Simulation summary

r2SCAN+rVV10 gives a C atom (bonded to 2 H and 2 C; one of 2 alike) of intact adsorbed Ru(EtCp)2 on a-HfO2 (6.7 F/nm²) (0.84 nm⁻² coverage) (remark: one small patch, and a learned potential made the glass; the surface is metastable, as it has a lower form) a C–H bond length of 1.10 Å, a smallest bond length d(C–C) of 1.49 Å, a max. C-C bond distance of 1.52 Å and a z coordinate relative to the highest non-hydrogen atom of the slab without adsorbate of -0.2 Å.